First-principles data

When Am2GaO7Sb in Imma is calculated with r2SCAN shifted to the HSE06 gap, the RI (long-wavelength limit) is 2.17, the ion-clamped dielectric constant is 4.72, the index of refraction at 589 nm is 2.39, the optical anisotropy Δn in the long-wavelength limit is 0.061, the double refraction for 589 nm light is 0.106 and the photon energy hν at the 1 per micron onset of direct absorption is 2.25 eV.
When CuSeO4·5H2O (P-1) is measured, the refractive index is 1.56 (triclinic, at 589 nm). When CuSeO4·5H2O in P-1 is calculated with r2SCAN+rVV10 shifted to the HSE06 gap, the RI (long-wavelength limit) is 1.55, the ion-clamped dielectric constant is 2.41, the index of refraction at 589 nm is 1.56, the optical anisotropy Δn in the long-wavelength limit is 0.017, the double refraction for 589 nm light is 0.018 and the Abbe number is 74.
When Br2ClLu in C2 is calculated with r2SCAN+rVV10 shifted to the HSE06 gap, the RI (long-wavelength limit) is 1.84, the ion-clamped dielectric constant is 3.40, the index of refraction at 589 nm is 1.88, the optical anisotropy Δn in the long-wavelength limit is 0.033, the double refraction for 589 nm light is 0.037 and the Abbe number is 33.
We ran r2SCAN shifted to the HSE06 gap on silver sodium nitrite in Fdd2 and found that its RI (long-wavelength limit) is 1.72, its ion-clamped dielectric constant is 2.95, its index of refraction at 589 nm is 1.76, its optical anisotropy Δn in the long-wavelength limit is 0.399, its double refraction for 589 nm light is 0.447 and its Abbe number is 21.
When CsBiSeS in R3m is calculated with r2SCAN shifted to the HSE06 gap with spin–orbit coupling, the RI (long-wavelength limit) is 2.96, the ion-clamped dielectric constant is 8.78, the index of refraction at 589 nm is 3.73, the optical anisotropy Δn in the long-wavelength limit is 0.301, the double refraction for 589 nm light is 0.738 and the photon energy hν at the 1 per micron onset of direct absorption is 1.74 eV.
We ran r2SCAN shifted to the HSE06 gap on CsF6MgNp in Imma and found that its RI (long-wavelength limit) is 1.51, its ion-clamped dielectric constant is 2.28, its index of refraction at 589 nm is 1.52, its optical anisotropy Δn in the long-wavelength limit is 0.033, its double refraction for 589 nm light is 0.037 and its Abbe number is 64.
We ran r2SCAN shifted to the HSE06 gap with spin–orbit coupling on BrI2LiNa2 in Cmc21 and found that its RI (long-wavelength limit) is 1.80, its ion-clamped dielectric constant is 3.25, its index of refraction at 589 nm is 1.85, its optical anisotropy Δn in the long-wavelength limit is 0.011, its double refraction for 589 nm light is 0.011 and its Abbe number is 27.
We ran r2SCAN+rVV10 shifted to the HSE06 gap on BaLaAuTe3 in Pnma and found that its RI (long-wavelength limit) is 2.94, its ion-clamped dielectric constant is 8.66, its index of refraction at 589 nm is 3.55, its optical anisotropy Δn in the long-wavelength limit is 0.048, its double refraction for 589 nm light is 0.073 and its photon energy hν at the 1 per micron onset of direct absorption is 1.89 eV.